Computed values

* Ge-IV, (110) surface plane, 7.3 Å film, hydrogen-capped: PBEsol+D3(BJ) (remark: doubtful: it includes the strain energy of another functional's geometry) surface energy referenced to the bulk and molecular H₂ 0.657 J/m^2
* hexagonal diamond Si, (101̄0) surface plane, 13.3 Å film, hydrogen-capped: DFT-PBE surface energy referenced to the bulk and molecular H₂ 0.112 J/m^2
* SnSi₂Ge₃ (space group Imm2), (010) surface plane, 6.1 Å film, hydrogen-capped: PET-OMat-S+D3(BJ) (machine-learned potential) surface energy referenced to the bulk and molecular H₂ 0.326 J/m^2
* SnGe (space group P-3m1), (10-10) surface, 11.1 Å film, hydrogen-capped: DFT-PBEsol surface energy referenced to the bulk and molecular H₂ 0.217 J/m^2
* 4H-SiC (space group P63mc), (10-10) surface, 8.0 Å film, hydrogen-capped: DFT-PBE surface energy referenced to the bulk and molecular H₂ -0.067 J/m^2
* SnGe₅ (space group Imm2), (010) surface plane, 18.5 Å film, hydrogen-capped: PET-OMat-S (machine-learned potential) surface energy referenced to the bulk and molecular H₂ 0.268 J/m^2
* 2H-Si₀.₅Ge₀.₅, (101̄0) surface plane, 16.9 Å film, hydrogen-capped: PET-MAD-S 1.6 (machine-learned potential) surface energy referenced to the bulk and molecular H₂ 0.277 J/m^2
* zinc-blende SnC (space group F4̄3m), (110) surface plane, 9.0 Å film, hydrogen-capped: DFT (LDA) (remark: doubtful: it includes the strain energy of another functional's geometry) surface energy referenced to the bulk and molecular H₂ -0.320 J/m^2
* SnSi₅ (space group Imm2), (010) surface plane, 11.9 Å film, hydrogen-capped: DFT (LDA) (remark: doubtful: it includes the strain energy of another functional's geometry) surface energy referenced to the bulk and molecular H₂ 0.076 J/m^2
* α-Sn (space group Fd-3m), (111) surface, 11.5 Å film, hydrogen-capped: AM05 surface energy referenced to the bulk and molecular H₂ 0.297 J/m^2
* Sn₂SiGe₃ (space group Cm), (010) surface plane, 4.2 Å film, hydrogen-capped: SevenNet-l3i5 (machine-learned potential) surface energy referenced to the bulk and molecular H₂ 0.500 J/m^2
* ordered Sn₀.₂₅Si₀.₇₅ (space group P3m1), (112̄0) surface plane, 10.0 Å film, hydrogen-capped: DFT-r2SCAN surface energy referenced to the bulk and molecular H₂ 0.093 J/m^2
* Ge6Si (space group C2/m), (001) surface, 9.2 Å film, hydrogen-capped: DFT (LDA) (remark: doubtful: it includes the strain energy of another functional's geometry) surface energy referenced to the bulk and molecular H₂ 0.131 J/m^2
* diamond (C), (110) surface plane, 5.0 Å film, hydrogen-capped: BLYP surface energy referenced to the bulk and molecular H₂ -0.908 J/m^2
* ordered Si₀.₅Sn₀.₅ (space group Amm2), (010) surface plane, 16.9 Å film, hydrogen-capped: SevenNet-l3i5 (machine-learned potential) surface energy referenced to the bulk and molecular H₂ 0.651 J/m^2
* ordered Si₀.₅Ge₀.₂₅Sn₀.₂₅ (space group P3m1), (112̄0) surface plane, 4.1 Å film, hydrogen-capped: PW91 (remark: doubtful: it includes the strain energy of another functional's geometry) surface energy referenced to the bulk and molecular H₂ 0.095 J/m^2
* SnGeSi₄ (space group Imm2), (010) surface plane, 6.1 Å film, hydrogen-capped: PET-OMat-S (machine-learned potential) surface energy referenced to the bulk and molecular H₂ 0.119 J/m^2
* SnGe₄Si (space group P3m1), (112̄0) surface plane, 8.2 Å film, hydrogen-capped: DFT-PBE surface energy referenced to the bulk and molecular H₂ 0.276 J/m^2
* GeSi3 (space group P21/m), (010) surface, 3.9 Å film, hydrogen-capped: RPBE (remark: doubtful: it includes the strain energy of another functional's geometry) surface energy referenced to the bulk and molecular H₂ 0.174 J/m^2
* ordered Sn₀.₂₅Si₀.₂₅Ge₀.₅ (space group R3m), (112̄0) surface plane, 8.2 Å film, hydrogen-capped: DFT-PBEsol surface energy referenced to the bulk and molecular H₂ 0.256 J/m^2
* SnSi₂ (space group Imm2), (010) surface plane, 12.4 Å film, hydrogen-capped: DFT-PBEsol (remark: doubtful: it includes the strain energy of another functional's geometry) surface energy referenced to the bulk and molecular H₂ 0.326 J/m^2